First-principles data

GGA-PBEsol run on orthorhombic zirconium monosilicide (No. 65) finished: mass density = 5.648 g/cm^3, ⟨d_NN⟩ = 2.734 angstrom, lattice constant a = 3.888 angstrom, lattice parameter b = 4.694 angstrom, length of lattice vector c = 3.844 angstrom, mean distance d_avg of the 12 nearest atoms from the Zr site = 2.938 angstrom; vs experiment: ZrSi (phase not stated): density 5.65 g/cm³ (X-ray)
SevenNet-l3i5 (machine-learned potential) run on hexagonal NaYMn2O6 (No. 187) finished: frequency of the lowest Γ-point optical mode (negative values denote imaginary frequencies) = -249.3 cm^-1
GGA-PBEsol run on trigonal CoAl2 (No. 164), at 4 GPa finished: net magnetic moment μ = 0.13 μB/atom
PBE+D3(BJ) run on trigonal WMoS2Se2 (No. 156), -0.75% biaxial strain in the (0001) plane finished: reciprocal of the direction-averaged inverse hole effective mass = 0.864 m_0, strain energy = 1.878 meV atom⁻¹, mean biaxial stress (tension positive) = -1.990 GPa